First-principles data

compound  space group  case  theory  remark  result
Al2O3 on GaN(0001)  -  Ga atom (bonded to 4 N at 1.92 to 2.02 Å; 2.4 Å from the defect's centre; 3.5 Å into the GaN from the interface at the Ga face (0001) of GaN) at interstitial H (charge +1; 1.3 Å into the GaN from the interface at the Ga face (0001) of GaN) in a stack  r2SCAN ΔSCF on HSE06 geometries  atoms' shifts narrowly missed their lab check; one small model of the interface; the glass has partly ordered  EB(Ga 2p, with defect) − EB(Ga 2p, same atom without defect) 0.38 eV
gas-phase oxidative addition MoHCp(CO)2 + N2H4 → MoH(NH2)2Cp(CO)2  -  -  ωB97X-D3(BJ)  -  length of the broken N–N bond at the product geometry 2.71 angstrom; MBO of the cleaved N–N bond in the product 0.00; d(Mo-N), shorter new bond, product 2.06 angstrom; Mayer bond order, Mo–N (shorter new bond, product) 1.03; equilibrium Mo-N distance of the longer new bond in the product 2.07 angstrom; MBO of the longer newly formed Mo–N bond in the product 1.01
h-boron nitride  -  C incorporated on the N sublattice, spin-polarized, total moment 0 μB at charge state +1 and 1 μB at charge state 0  HISS  this method missed its lab check  (+/0) donor level above the valence band 0.21 eV; (+/0) donor level below the conduction band 6.05 eV
Si–H oxidation in Si(SiH₃)₃–H (Si cluster model) by H₂O₂(aq)  -  extra explicit H2O: 4, etchant: 1 mol/L, reaction type: multistep oxidation  ωB97M-V/SMD//B3LYP-D4  this method missed its lab check; the change with temperature is unreliable  activation free energy at 80 °C (largest rise from the reactants or any earlier minimum) 155.7 kJ/mol; log10 of the Eyring rate constant per bond (s⁻¹) at 80 °C and 1 M etchant -10.2
Ge(111), with one H on each top Ge atom  -  etch step (*Ge)3GeH + Br(g) → (*Ge)3Ge• + HBr(g) (Br• taking H), 1.25 nm² cell  RPBE//r2SCAN+rVV10  not checked against measurements  energy required to desorb the volatile reaction product 0.02 eV
near-interface O vacancy with both H and F added, for a-Al₂O₃ on a-SiO₂  -  1.2 Å deep in a-Al₂O₃, measured from interface 1  HISS  one site in one model; a nearby site is lower; a lower state of another sort isn't counted; includes a wider rearrangement of the stack; a lower structure may be missing; not checked against measurements  passivation energy relative to H₂ and F₂ molecular reservoirs (negative = exothermic), EF at midgap of amorphous Al₂O₃ -5.59 eV; HF-based passivation reaction energy (negative if exothermic), Fermi energy at mid-gap of amorphous Al₂O₃ -2.55 eV
the aqueous cleavage of the Si-O bond of Si(OH)2F-OSiH3 (a cluster model of SiO2) by F⁻  -  2 further explicit waters, etchant at 1 mol/L, associative path  r2SCAN-D4/SMD//B3LYP-D4  this method missed its lab check  activation free energy at 25 °C (largest rise from the reactants or any earlier minimum) 45.6 kJ/mol; log10 of the Eyring rate constant per bond (s⁻¹) at 25 °C and 1 M etchant 4.8
Si₀.₅Ge₀.₅(100) with mixed Si-OH/Ge-H dimer termination, on alternate sides of the row  -  etch step (*Ge)(*GeH)(*Si)Si(OH) + HF(g) + HF(g) → (*Ge)(*GeH)(*Si)SiF + HF(g) + H2O(g) (HF replacing OH, with a second HF as the proton's relay), initial first coordination shell of one Si: O, Si, Ge and Ge at 1.66, 2.37, 2.39 and 2.46 Å respectively, in-plane cell area 1.22 nm²  transition-state theory on rev-vdW-DF2//r2SCAN+rVV10  r2SCAN+rVV10 missed its lab check on barriers; one random arrangement of the alloy  log10 of the rate coefficient in s⁻¹ for crossing the activation barrier from the adsorbed state, 25 °C 1.0; log10 of the rate coefficient in s⁻¹ for crossing the activation barrier from the adsorbed state, 250 °C 5.5; log10 of the rate coefficient in s⁻¹ for crossing the activation barrier from the adsorbed state, 600 °C 7.9
wurtzite zinc(II) oxide  #186  Te incorporated on the O sublattice, spin-polarized, total moment 1 μB at charge state +1 and 0 μB at charge state 0  HISS  such values missed their lab check  emission bandwidth at 0 K for electron capture by a center of charge +1 0.39 eV; FWHM at 0 K of the luminescence from hole capture by a centre of charge 0 0.37 eV
gas-phase dissociation Se(NHMe)(NEtMe) → Se(NEtMe) + NHMe  -  -  CCSD(T)//ωB97X-D3(BJ)  not checked against measurements  bond dissociation energy at 0 K 2.07 eV
indium zinc oxide (amorphous, 5 In per 1 Zn)  -  O atom (bonded to 3 In; 3.74 Å from the defect) at an O vacancy (charge +2; the missing O was bonded to 1 In and 2 Zn; nearest metals Zn at 2.0 Å, Zn at 2.1 Å, In at 2.3 Å, Zn at 3.2 Å and In at 3.6 Å)  DFT-r2SCAN  such values missed their lab check; a learned potential made the glass  ¹⁷O quadrupolar coupling constant C_Q 4.31 MHz; asymmetry parameter of the nuclear quadrupole interaction 0.53
S at the asymmetric 104° grain boundary (2 -3 5)/(-1 0 -1) in MnP-type NiSi  -  most stable arrangement found, 3.16 solute atoms per nm²  DFT-PBEsol  not checked against measurements; the solute changed the boundary's structure; counted from an added atom in the bulk, though it's lower there on a host's site; a lower structure may exist  segregation energy from an interstitial site in bulk NiSi (negative if bound) (mean per solute atom) -3.06 eV
single interstitial Sr atom in a-Si₂N₂O  -  q = +1, midgap Fermi level, mean over the most stable site in each supercell  HSE06 on r2SCAN geometries  not checked against measurements; a learned potential made the glass; charge or spin leaves the guest in some cells; the guest binds to a flaw of the glass in some cells  formation energy with μ_Sr set to the energy of an isolated Sr atom -3.13 eV
(101) surface of α-cristobalite SiO₂ with 4.9 Q³ silanols per nm²  -  reaction O-AlEt2* + H2O2 → O-AlEt(OOH)* + C2H6 (co-reactant's ligand exchange; following O-H* + AlEt3 → O-AlEt2* + C2H6; the grafted Al is bonded to one O and one OH of the surface), 1.63 nm² surface cell  r2SCAN+rVV10  -  ε_HOMO of the product slab relative to the vacuum level after removal of any volatile product -7.00 eV; lowest unoccupied eigenvalue of the final-state slab (E_vac = 0, any gas-phase product removed) -2.70 eV; difference in surface-normal dipole per cell, reacted surface without any gaseous product minus the step's starting surface (positive towards the vacuum) 0.06 e Å
aqueous cleavage of the Si-Si bond of Si(OH)3-SiH2CH3 (a cluster model of carbon-doped silicon) by HF  -  microsolvated by 3 extra waters, 1 mol/L etchant, associative route  ωB97M-V/SMD//B3LYP-D4  this method missed its lab check; the change with temperature is unreliable  activation free energy at 80 °C (largest rise from the reactants or any earlier minimum) 112.8 kJ/mol; log10 of the Eyring rate constant per bond (s⁻¹) at 80 °C and 1 M etchant -3.8
alpha-calcium fluoride  -  Ag interstitial, ground-state configuration along the migration path  DFT-HSE06  the supercell may bias an open shell's anisotropy; not checked against measurements  isotropic elastic dipole in charge state 0 (positive for lattice expansion) 13.8 eV
Al₀.₇₅Sc₀.₂₅N (wurtzite), Mg content 4.17% and Si content 4.17% of cation sites  -  fully relaxed, one Al₃₂Sc₁₂Si₂Mg₂N₄₈ SQS, uniform switching through the layered hexagonal (P6_3/mmc) structure  DFT (LDA)  not checked against measurements  polarization switching barrier 84.2 meV per formula unit; ΔE between final and initial polarization states, E_final − E_initial, with dopants kept on their original sites 8.3 meV per formula unit; Ps along c (ΔP/2) 116.0 μC cm⁻²
In-Ga-Zn oxide (amorphous, 2:3:1 metal atomic ratio)  -  O atom (neighbours Ga at 1.83 Å (which has 4 O), In at 2.11 Å (5 O), In at 2.13 Å (4 O); 2.59 Å from the defect) at an O vacancy holding one H (charge +1; as H on metal; the missing O was bonded to 3 In; nearest metals In at 2.0 Å, In at 2.1 Å, In at 2.4 Å, Ga at 3.1 Å and Zn at 3.3 Å)  r2SCAN ΔSCF  not checked against measurements; a learned potential made the glass; without the cell's charged background, about 0.2 eV higher per unit of positive charge  O 1s BE shift vs. mean O BE of the defect-free film 0.00 eV
bilayer of GaSe-type GaInSe2 (Se-In-Ga-Se from the bottom) on SnSe2 in AbC CbbC stacking  -  stacking sequence read from the bottom up, capital letters denote anions, lattice-matched by strain  DFT (LDA)  not checked against measurements  energy relative to AbC AccA stacking 79.08 meV per unit cell; interlayer distance between facing atomic planes 3.671 angstrom; electrostatic potential jump from the vacuum below to the vacuum above 270.3 mV
(001)-oriented polar orthorhombic Hf₀.₅Zr₀.₅O₂ (space group Pca2_1) between short-circuited (0001)-oriented hafnium electrodes  -  8 cation planes thick, ordered alloy, hcp Hf strained to fit the film, abrupt single-domain model, polarization counted from cubic fluorite, polarized from bottom to top, with one O moved from the film's outermost layer into the electrode at the top interface, one per 79 Å², neutral cell  PBEsol with a finer k-mesh on r2SCAN+rVV10 geometries  the same calculation in r2SCAN+rVV10 missed its lab check; the electrode is strained by up to 5.1%  O transfer energy from the film into the electrode -0.53 eV
In-Ga-Zn oxide (amorphous, 2:1:1 metal atomic ratio)  -  O atom (bonded to 2 In and 1 Ga at 1.86 to 2.19 Å), melt-quench model no. 8, without defects  DFT-r2SCAN  such values missed their lab check; a learned potential made the glass  ¹⁷O quadrupolar coupling constant C_Q 3.60 MHz; asymmetry parameter of the nuclear quadrupole interaction 0.50
α-aluminum oxide  #167  pair made of C incorporated on the Al sublattice and Mg incorporated on the Al sublattice, charge +2, spin 1, about C1 symmetry, nucleus: C with 3 O at 1.29 to 1.30 Å, part of the defect, 2.83 Å from the atom with the most spin  DD-PBE0 on HSE06 geometries  -  ¹³C isotropic hyperfine parameter a_iso -0.06 MHz; b(¹³C) (where A∥ = a + 2b) 0.58 MHz; integrated spin magnetization in the atom's Voronoi volume 0.001 electrons
otherwise clean InN(112̄0) surface  -  reaction NH3(g) + H* → NH2* + H2(g) (exchange with a surface group; the molecule's H atom bonds to the surface group's H atom, and the rest of the molecule stays on the surface) at a surface In atom, surface cell area 1.40 nm²  r2SCAN+rVV10  not checked against measurements  ΔE_ads before reaction (negative if bound) -1.67 eV; ΔE_rxn from the separated reactants to the separated products 0.12 eV; reaction energy to the adsorbed product state, referenced to the separated reactants, before desorption -0.05 eV; E_des (product) 0.17 eV
polar orthorhombic (Pca21) HfO₂ with Ca on 6.25% of the cation sites and compensating vacancies on 3.12% of the O sites  -  0% biaxial strain relative to the polar phase's (111) plane, lowest-energy orientation for this phase, one Hf₃₀Ca₂O₆₂ SQS cell  HSE06 on r2SCAN+rVV10 geometries  not checked against measurements  E_HOMO − E_HOMO(polar Pca2_1 film), anion-aligned 0.00 eV; conduction-band-minimum shift from the polar Pca21 film's value, anion-aligned 0.00 eV